First-principles data

With r2SCAN+rVV10, we obtain for the (100) surface of InRe4C14O14I3 [C2/c] a surface energy γ of 0.10 J/m2.